[HSE06] DyAgTe2 [P-42_1m, tetragonal], hole transport: thermopower at 300 K for a doping level of 1e+18 cm⁻³ = 375 μV/K, thermopower at 300 K for a doping level of 1e+19 cm⁻³ = 188 μV/K, thermopower at 300 K for a doping level of 1e+20 cm⁻³ = 74 μV/K, thermopower at 300 K for a doping level of 1e+21 cm⁻³ = 43 μV/K
[r2SCAN] BaSr3Si2 [Pmc21], at 600 K: median mean free path of heat carriers = 7.0 nm, median group speed of heat-conducting phonon modes = 1.8 km s⁻¹, τ_median of heat-conducting phonons = 3.7 ps
[r2SCAN] AuCrSe4 [P2/m, monoclinic]: pressure coefficient of the highest-frequency mode = 5.1 cm-1/GPa, Grüneisen parameter of the highest-frequency mode = 0.78, min. Grüneisen γ (modes ≥ 50 cm-1) = -0.1, bulk modulus = 41 GPa
[r²SCAN+rVV10] AgCdGaTe3 [Cm, monoclinic]: mean atomic volume = 31.7 Å^3/atom
[r2SCAN] Zn7P10 [Fdd2, orthorhombic], at 300 kelvin: cubic force at classical thermal amplitudes (% of harmonic) = 18, four-phonon scattering as a percentage of all scattering of heat-carrying phonons = 21, percent of lattice heat conduction due to interband phonon tunneling = 27
[r²SCAN with spin–orbit coupling] ordered GeSe1.5S0.5 [Cm, monoclinic], hole transport: thermopower at 600 K for a doping level of 1e+18 cm⁻³ = 736 μV/K, thermopower at 600 K for a doping level of 1e+19 cm⁻³ = 538 μV/K, thermopower at 600 K for a doping level of 1e+20 cm⁻³ = 341 μV/K, thermopower at 600 K for a doping level of 1e+21 cm⁻³ = 155 μV/K
[HSE06 with spin–orbit coupling] Ti2TeSe6 [C2/m, monoclinic], hole transport: thermopower at 600 K for a doping level of 1e+18 cm⁻³ = 139 μV/K, thermopower at 600 K for a doping level of 1e+19 cm⁻³ = 300 μV/K, thermopower at 600 K for a doping level of 1e+20 cm⁻³ = 154 μV/K, thermopower at 600 K for a doping level of 1e+21 cm⁻³ = 58 μV/K
[r2SCAN] Ag2In2TeSe3 [C2, monoclinic]: Frohlich parameter (hole) = 0.39, Fröhlich α for electrons = 0.17